Computed values

compound, symmetry, system, measured, functional, remark, result
Mg3Nb6O11, P-3m1, "Sc substitutional on Mg (Sc_Mg) (4-fold site), 1 of 6 replaced", -, LDA, doubtful: it includes the strain energy of another functional's geometry, substitution energy -1.11 eV
Fr2PtCl6, Fm-3m, "Br substitutional on Cl (Br_Cl), 1 of 24 replaced", -, r²SCAN+rVV10, doubtful: it includes the strain energy of another functional's geometry, substitution energy 0.23 eV
Mg3Sc4Rh (110) surface, P4/mmm, film thickness 9.2 Å, -, PBEsol, -, N(E) within ~0.2 eV of EF 1.133 states/eV per atom; max. atomic spin moment ms 0.001 μB
perovskite CaNbO3 (001) surface, -, film thickness 5.5 Å, -, HSE06, doubtful: it includes the strain energy of another functional's geometry, surface formation energy 1.14 J m-2
zinc-blende cadmium(II) selenide, -, -, band gap = 1.67 eV (zincblende), HSE03, -, calculated largest eigenvalue gap in the neighborhood of the Fermi level 1.299 eV; calculated E_LUMO − E_HOMO 1.299 eV
Zr2TiSi2 (100) surface, P4/mbm, film thickness 13.6 Å, -, r2SCAN, -, surface formation energy 2.44 J m-2
Y8C3NS4, R-3m, "P substitutional on S (P_S) (site 2 of 2), 1 of 8 replaced", -, vdW-DF3-opt2, -, N(E) within ~0.4 eV of EF 0.113 states/eV per atom
BaCaSi (010) surface, Pnma, film thickness 10.0 Å, -, PBEsol, -, ionization energy 2.67 eV
VWCo2Ge2, Pmn2_1, -, -, HSE06, -, E_form 0.01 eV atom⁻¹
cubic barium metastannate, -, "Mg substitutional on Sn (Mg_Sn), 1 of 8 replaced", -, PBEsol, doubtful, substitution energy 1.46 eV
Cd3HgSe4, Pmc2_1, -, -, PET-OMAD-S (machine-learned potential), -, volume per atom 28.3 A^3/atom
BeCu3S4, P-43m, -, -, PBEsol, -, E_form -0.43 eV atom⁻¹
La2Ni3CuAs4, P-4m2, "Li substitutional on Cu (Li_Cu), 1 of 4 replaced", -, HSE06, -, N(E) within ~0.4 eV of EF 0.275 states/eV per atom
As2Sb2Te2Se, P2_1/m, -, -, mBEEF, doubtful: it includes the strain energy of another functional's geometry, E_form 0.02 eV atom⁻¹
Fe2Pt3Ni3, F222, -, -, WC, -, N(E) within ~0.4 eV of EF 0.897 states/eV per atom; spin polarisation near the Fermi level -54.43 %; max. atomic spin moment ms 3.076 μB
MgAlInTe4, Ama2, -, -, r2SCAN, -, E_form -0.65 eV atom⁻¹